Simulation summary

| compound | symmetry | case | method | result |
|---|---|---|---|---|
| C10H8N2O2 | Pc | - | r2SCAN+rVV10 shifted to the HSE06 gap | direct absorption onset at α = 1 μm⁻¹ 4.08 eV; calculated offset of the absorption onset above the band gap 0.01 eV; direct absorption onset at α = 10 μm⁻¹ 4.15 eV; direct contribution to the absorption coefficient at 589 nm 0.00 per μm; η_max of an ideal 0.5 μm thick solar cell (direct transitions only) 0.0 % |
| scheelite-type yttrium tantalate | - | - | r2SCAN | atomization energy per atom with SOC 7.37 eV per atom |
| Ta4CoP | P4/mcc | - | r2SCAN | absorption cross section per particle volume (C_abs/V) for a small sphere immersed in water, 400 to 700 nm 9.4 μm²/μm³; absorption cross section per particle volume (C_abs/V) for a small sphere immersed in water, 700 to 1350 nm 3.7 μm²/μm³ |
| CaScAg4 | Cmmm | - | r2SCAN | Fermi-level DOS projected onto Ca 3d orbitals (per eV per Ca atom) 0.49; Fermi-level DOS projected onto Sc 3d orbitals (per eV per Sc atom) 1.29; Fermi-level DOS projected onto Ag 4d orbitals (per eV per Ag atom) 0.026 |
| NaTlReF6 | P-31c | - | r2SCAN shifted to the HSE06 gap | long-wavelength index of refraction 1.54; optical dielectric constant 2.37; 589 nm refractive index 1.56; Δn (long-wavelength limit) 0.001; Δn at 589 nm 0.001; Vd 46 |
| Ni(NH3)2C2O4 | C2/c | - | r2SCAN+U+rVV10 | hole effective mass along b 3.4 m_0; hole mass mh at 18 degrees from [101] 3.7 m_0; hole mass mh at 10 degrees from [10−1] 9.3 m_0 |
| Ti2PtCu3 | Fddd | - | r2SCAN | electronic DOS at the Fermi energy 0.44 per eV per atom |
| CaGe5Br12 | C2/m | - | r2SCAN+rVV10 shifted to the HSE06 gap | direct absorption onset at α = 1 μm⁻¹ 3.41 eV; calculated offset of the absorption onset above the band gap 0.38 eV; direct absorption onset at α = 10 μm⁻¹ 3.82 eV; direct contribution to the absorption coefficient at 589 nm 0.00 per μm; η_max of an ideal 0.5 μm thick solar cell (direct transitions only) 2.2 % |
| NiTiAsO6 | P-31c | - | r2SCAN+U | DOS effective mass md* of the conduction band 9.1 m_0; CB effective density of states at 300 K 6.9e+20 cm⁻³; energy offset of the next same-spin conduction band 0.00 eV; effective mass of a hole (m*h) 1.1 m_0; hole density-of-states effective mass 1.9 m_0; effective density of states for holes at T = 300 K 6.5e+19 cm⁻³ |
| RbTbCdBr6 | P-31c | - | r2SCAN+rVV10 shifted to the HSE06 gap | long-wavelength index of refraction 1.79; optical dielectric constant 3.20; 589 nm refractive index 1.83; Δn (long-wavelength limit) 0.018; Δn at 589 nm 0.023; Vd 28 |
| rhombohedral cadmium uranate | - | - | HSE06 | calculated minimum vertical gap between the valence and conduction bands 3.78 eV; calculated band gap with SOC 3.33 eV; calculated SOC-corrected minimum direct gap 3.54 eV |
| ZnIn14Ga | Cmmm | - | r2SCAN | E_f 0.0 eV per atom |
| tetragonal VIr | - | - | r2SCAN | V–Ir nearest-neighbor distance 2.66 angstrom |
| CaMg4Sn2 | P42/mnm | - | r2SCAN | Fermi-level DOS projected onto Ca 3d orbitals (per eV per Ca atom) 0.47; Fermi-level DOS projected onto Sn 5s orbitals (per eV per Sn atom) 0.032; Fermi-level DOS projected onto Sn 5p orbitals (per eV per Sn atom) 0.30 |
| FrEuO2 | P63/mmc | - | r2SCAN shifted to the HSE06 gap | direct absorption onset at α = 1 μm⁻¹ 3.40 eV; calculated offset of the absorption onset above the band gap 0.38 eV; direct absorption onset at α = 10 μm⁻¹ 3.68 eV; direct contribution to the absorption coefficient at 589 nm 0.00 per μm; η_max of an ideal 0.5 μm thick solar cell (direct transitions only) 1.4 % |
| CrFe14Ir | Cmmm | 193Ir Mössbauer spectroscopy | r2SCAN | Ir isomer shift relative to Ir metal 1.16 mm/s |